The (F(O)–Ga(Sn)) defect complex in rutile SnO2 was studied in HSE06, where its trap level Et − Ev (0/+1) equals 0.38 eV and its donor ionization energy (0/+1) equals 2.46 eV.
Within r²SCAN with HSE06 band edges, Sr on Ta's site in Sr2TaN3 (C2/c) is found to have a trap level Et − Ev (−3/0) of 2.32 eV and a trap depth Ec − Et (−3/0) of 1.19 eV.
Within r²SCAN with HSE06 band edges, Sb on Te's site in CaTe2O5 (P21/c) (site 4e at 0.35 0.14 0.49) is found to have an acceptor ionization energy (−1/0) of 1.71 eV and a trap depth Ec − Et (−1/0) of 3.01 eV.
Within HSE06, P on C's site next to interstitial O in 4H-SiC (P63mc) (remark: P_C–O_i(+1) is lower with its parts further apart) is found to have a trap level Et − Ev (−1/+1) of 1.94 eV and a trap depth Ec − Et (−1/+1) of 1.20 eV.